DFT results

- Sr2Si3O8 in P21/c, (100) surface: r2SCAN meta-GGA surface energy 0.86 J/m²